Calculations on NiGaO3 (#2) with r2SCAN+U yield a C45 of -6.7 GPa, a C46 of 6.0 GPa and a C56 of -9.5 GPa.
With r2SCAN, we obtain for BaSr2Ag4 (#71) a C11 of 42.4 GPa, a C12 of 24.7 GPa, a C13 of 21.9 GPa, a C22 of 53.9 GPa, a C23 of 28.0 GPa and a C33 of 51.2 GPa.